According to r2SCAN+rVV10, yttrium chromite [No. 62] has an elongation of the equilibrium shape of 1, a flatness of the equilibrium shape of 1.03, a mean surface energy of the equilibrium shape of 1.992 J/m² and a formation energy of a 5 nm particle of -3.101 eV per atom.
According to DFT (r2SCAN), YGeO [P4/nmm] has an elongation of the equilibrium shape of 1.12, a flatness of the equilibrium shape of 1, a share of the equilibrium shape on its main form of face of 92 %, a mean surface energy of the equilibrium shape of 0.78 J/m², a formation energy of a 5 nm particle of -2.203 eV per atom and a sphericity of the equilibrium shape of 0.87.
According to DFT (r2SCAN), barium tetragermanate [No. 150] has an elongation of the equilibrium shape of 1, a flatness of the equilibrium shape of 1.51, a share of the equilibrium shape on its main form of face of 90 %, a mean surface energy of the equilibrium shape of 0.95 J/m², a formation energy of a 5 nm particle of -1.988 eV per atom and a sphericity of the equilibrium shape of 0.871.
At the DFT (r2SCAN) level, Hf₅Si₃ [No. 193] shows an elongation of the equilibrium shape of 1, a flatness of the equilibrium shape of 1.14, a share of the equilibrium shape on its main form of face of 33.3 %, a mean surface energy of the equilibrium shape of 2.12 J/m², a formation energy of a 5 nm particle of -0.484 eV per atom and a sphericity of the equilibrium shape of 0.96.
According to DFT (r2SCAN), Pm₃Si₅ [No. 43] (remark: with most of the surface rearranged) has an elongation of the equilibrium shape of 1.01, a flatness of the equilibrium shape of 1.14, a share of the equilibrium shape on its main form of face of 42 %, a mean surface energy of the equilibrium shape of 1.01 J/m², a formation energy of a 5 nm particle of -0.565 eV per atom and a sphericity of the equilibrium shape of 0.94.
According to r2SCAN+rVV10, Y3Pt2Ga9 [Immm] has an elongation of the equilibrium shape of 1.04, a flatness of the equilibrium shape of 1.06, a share of the equilibrium shape on its main form of face of 23 %, a mean surface energy of the equilibrium shape of 1.397 J/m², a formation energy of a 5 nm particle of -0.577 eV per atom and a sphericity of the equilibrium shape of 0.96.
At the DFT (r2SCAN) level, Ba₂CoO₄ [No. 62] shows an elongation of the equilibrium shape of 1.02, a flatness of the equilibrium shape of 1.16, a share of the equilibrium shape on its main form of face of 24 %, a mean surface energy of the equilibrium shape of 0.71 J/m², a formation energy of a 5 nm particle of -2.196 eV per atom and a sphericity of the equilibrium shape of 0.923.
According to DFT (r2SCAN), Sc₃CO₂ [No. 71] has an elongation of the equilibrium shape of 1.01, a flatness of the equilibrium shape of 1.075, a mean surface energy of the equilibrium shape of 1.37 J/m², a formation energy of a 5 nm particle of -2.416 eV per atom and a sphericity of the equilibrium shape of 0.83.
At the DFT (r2SCAN) level, Sc₆Al₂N [No. 225] shows an elongation of the equilibrium shape of 1, a flatness of the equilibrium shape of 1, a mean surface energy of the equilibrium shape of 1.317 J/m², a formation energy of a 5 nm particle of -0.539 eV per atom and a sphericity of the equilibrium shape of 0.92.
At the DFT (r2SCAN) level, BaMnO4 [Pnma] shows an elongation of the equilibrium shape of 1.047, a flatness of the equilibrium shape of 1.02, a share of the equilibrium shape on its main form of face of 37 %, a mean surface energy of the equilibrium shape of 0.37 J/m², a formation energy of a 5 nm particle of -2.162 eV per atom and a sphericity of the equilibrium shape of 0.92.
At the DFT (r2SCAN) level, θ-tantalum nitride [No. 187] shows an elongation of the equilibrium shape of 1.07, a flatness of the equilibrium shape of 1, a share of the equilibrium shape on its main form of face of 19 %, a mean surface energy of the equilibrium shape of 3.29 J/m², a formation energy of a 5 nm particle of -1.066 eV per atom and a sphericity of the equilibrium shape of 0.98.
According to DFT (r2SCAN), Hf₃Zr₆N [No. 36] has an elongation of the equilibrium shape of 1.11, a flatness of the equilibrium shape of 1, a mean surface energy of the equilibrium shape of 1.90 J/m², a formation energy of a 5 nm particle of -0.098 eV per atom and a sphericity of the equilibrium shape of 0.96.
According to DFT (r2SCAN), Cu₃SiTe₄ [No. 121] (remark: with most of the surface rearranged) has an elongation of the equilibrium shape of 1, a flatness of the equilibrium shape of 1.12, a mean surface energy of the equilibrium shape of 0.419 J/m², a formation energy of a 5 nm particle of -0.050 eV per atom and a sphericity of the equilibrium shape of 0.94.
According to r2SCAN+rVV10, ScTi₂Sn [No. 63] has an elongation of the equilibrium shape of 1, a flatness of the equilibrium shape of 1.66, a share of the equilibrium shape on its main form of face of 40 %, a mean surface energy of the equilibrium shape of 1.52 J/m², a formation energy of a 5 nm particle of -0.198 eV per atom and a sphericity of the equilibrium shape of 0.88.
At the DFT (r2SCAN) level, Zr₄BN₃ [No. 221] shows an elongation of the equilibrium shape of 1, a flatness of the equilibrium shape of 1, a share of the equilibrium shape on its main form of face of 100 %, a mean surface energy of the equilibrium shape of 1.559 J/m², a formation energy of a 5 nm particle of -1.482 eV per atom and a sphericity of the equilibrium shape of 0.81.
According to DFT (r2SCAN), Sc₃AsS₂ [No. 71] has an elongation of the equilibrium shape of 1.02, a flatness of the equilibrium shape of 1, a mean surface energy of the equilibrium shape of 0.652 J/m², a formation energy of a 5 nm particle of -1.840 eV per atom and a sphericity of the equilibrium shape of 0.81.
At the DFT (r2SCAN) level, FGT [No. 194] shows an elongation of the equilibrium shape of 1.
According to DFT (r2SCAN), Pt₃B₂ [No. 167] has an elongation of the equilibrium shape of 1, a flatness of the equilibrium shape of 1.108, a mean surface energy of the equilibrium shape of 1.45 J/m², a formation energy of a 5 nm particle of -0.105 eV per atom and a sphericity of the equilibrium shape of 0.94.
At the DFT (r2SCAN) level, TaNb₂C₂ [No. 166] shows an elongation of the equilibrium shape of 1, a flatness of the equilibrium shape of 1.031, a mean surface energy of the equilibrium shape of 2.17 J/m², a formation energy of a 5 nm particle of -0.404 eV per atom and a sphericity of the equilibrium shape of 0.84.
At the r2SCAN+rVV10 level, Ti4N3 [P63mc] shows an elongation of the equilibrium shape of 1.11, a flatness of the equilibrium shape of 1, a share of the equilibrium shape on its main form of face of 38 %, a mean surface energy of the equilibrium shape of 2.476 J/m², a formation energy of a 5 nm particle of -1.585 eV per atom and a sphericity of the equilibrium shape of 0.93.
At the r2SCAN+rVV10 level, Sc₂Co₃Si [No. 194] shows an elongation of the equilibrium shape of 1, a flatness of the equilibrium shape of 1.09, a mean surface energy of the equilibrium shape of 2.252 J/m², a formation energy of a 5 nm particle of -0.285 eV per atom and a sphericity of the equilibrium shape of 0.97.
According to r2SCAN+rVV10, BiSb₂Te₄ [No. 166] has an elongation of the equilibrium shape of 1, a flatness of the equilibrium shape of 1.69, a share of the equilibrium shape on its main form of face of 33 %, a mean surface energy of the equilibrium shape of 0.281 J/m², a formation energy of a 5 nm particle of -0.020 eV per atom and a sphericity of the equilibrium shape of 0.90.
According to r2SCAN+rVV10, Ba5Zn6 [Cmmm] has an elongation of the equilibrium shape of 1.05, a flatness of the equilibrium shape of 1.33, a share of the equilibrium shape on its main form of face of 37 %, a mean surface energy of the equilibrium shape of 0.54 J/m², a formation energy of a 5 nm particle of -0.018 eV per atom and a sphericity of the equilibrium shape of 0.91.
At the DFT (r2SCAN) level, hexagonal bismuth phosphate [No. 152] shows an elongation of the equilibrium shape of 1.16, a flatness of the equilibrium shape of 1, a share of the equilibrium shape on its main form of face of 51 %, a mean surface energy of the equilibrium shape of 0.59 J/m², a formation energy of a 5 nm particle of -2.005 eV per atom and a sphericity of the equilibrium shape of 0.915.